Calculated properties

When a Si_Al center in theta-Al2O3 (charge 0, spin 1/2, on the Al site with 4 O at a mean 1.77 Å, about C1 symmetry, nucleus: O with 3 Al at 1.77 to 1.85 Å, 3.22 Å from the atom with the most spin) is calculated with PBEsol on HSE06 geometries (remark: this charge is never the stable one), the isotropic hyperfine interaction with the oxygen-17 nucleus is -49.5 MHz, the anisotropic ¹⁷O hyperfine coupling constant b (A∥ = a + 2b) is -3.52 MHz, the eQV_zz/h at the ¹⁷O nucleus is 2.72 MHz and the Voronoi spin population of the atom is 0.035 electrons.